Simulation summary

- InGa3Te4 (P3m1): LDA (remark: doubtful: it includes the strain energy of another functional's geometry) enthalpy of formation -0.29 eV/atom
- LaOs4As12 (Im-3): AM05 (remark: doubtful: it includes the strain energy of another functional's geometry) enthalpy of formation -0.38 eV/atom
- barium lead zirconium oxide (BaPbZr2O6) (P4/mmm): r2SCAN+rVV10 enthalpy of formation -3.19 eV/atom
- AlBNAs (R3m): PBEsol enthalpy of formation -0.61 eV/atom
- Sn2HfGeP4 (Cm): PET-OMAD-S (machine-learned potential) enthalpy of formation -0.03 eV/atom
- B4Sb3P (P-43m): PBEsol enthalpy of formation 0.26 eV/atom
- Pd2GeSi (C222): LAK (remark: doubtful: it includes the strain energy of another functional's geometry) enthalpy of formation -0.02 eV/atom
- gallium aluminum nitride (Ga5AlN6) (P3m1): PBE enthalpy of formation -0.59 eV/atom